Calculated properties

Q: What does r²SCAN on HSE06 geometries give for the (F_i + H_i) complex in m-ZrO2 (charge -1, spin 1/2, about C1 symmetry, nucleus: Zr with 7 O at 2.05 to 2.28 Å, 5.74 Å from the atom with the most spin) (remark: not checked against measurements; this charge is never the stable one)?
A: The quadrupole coupling eQVzz/h of ⁹¹Zr is -22.7 MHz.

Q: What does PBEsol on HSE06 geometries give for the (Al_Hf + Vac_O) complex in HfZrO4 (Pc) (polar orthorhombic phase, Hf and Zr in alternate (001) planes, charge 0, spin 1/2, on the O site with 2 Hf and 2 Zr at a mean 2.19 Å, about C1 symmetry, nucleus: Zr with 6 O at 2.04 to 2.28 Å, 3.45 Å from the atom with the most spin) (remark: not checked against measurements)?
A: The quadrupole coupling eQVzz/h of ⁹¹Zr is 47.6 MHz.